Calculated properties

| Formula | Case | Theory | Smallest distance between an cobalt atom and any iridium atom [Å] | Bader partial charge on the Co solute [e] | Segregation-induced normal expansion of the grain boundary, relative to the undecorated boundary [Å] | Cobalt solute magnetic moment [Bohr magnetons] |
|---|---|---|---|---|---|---|
| fcc Ir Σ9 (221)[1-10] symmetrical tilt grain boundary containing Co | on Ir sites, solute coverage 2.25 atoms/nm² | DFT-r2SCAN | 2.65 | 0.67 | -0.03 | 2.12 |